Formula & Symmetry & Case & Method & Remark & Result \\
\hline
WMoIr₂Co₄ & #38 & - & hybrid DFT (HSE06) & doubtful & mean atomic volume 13 A^3/atom \\
CeCoSi & #129 & +0.75% [001] uniaxial strain & r2SCAN+rVV10 & - & N(E) within ~0.2 eV of EF 0.995 states/eV per atom; degree of spin polarisation around EF 81.22 %; maximum local spin moment 0.687 Bohr magnetons \\
MgBeZn₃Se₅ & #44 & - & DFT (r2SCAN) & - & enthalpy of formation -1.0 eV per atom \\
B20 MnSi & P213 & -1% biaxial strain in the (110) plane & CHGNet 0.3.0 (machine-learned potential) & - & strain energy per atom 1.066 meV/atom; mean in-plane stress σ∥ (positive = tensile) -1.314 GPa \\